compound  case  method  remark  result
interstitial H in amorphous In-Ga-Zn-O with an In:Ga:Zn atomic ratio of 2:1:3  162-atom supercell, sample 3  HSE06 + transition-state theory with r²SCAN prefactors  a learned potential made the glass; the activation energy is too high, to judge by measurements  log10 of the defect diffusivity in cm²/s, charge +1, 100 °C -16.5; log10 of the defect diffusivity in cm²/s, charge +1, 200 °C -13.2; log10 of the defect diffusivity in cm²/s, charge +1, 300 °C -11.1; log10 of the defect diffusivity in cm²/s, charge +1, 400 °C -9.6
clean ZrN(100)  ordered monolayer of the thiol C18H38S (R-SH → RS* + ½ H2, R = octadecyl), 3.82 molecules/nm², 2 per cell  BEEF-vdW on rev-vdW-DF2 geometries  this kind of calculation missed its lab check; such changes were mostly too negative  WF shift vs. uncoated substrate 1.01 eV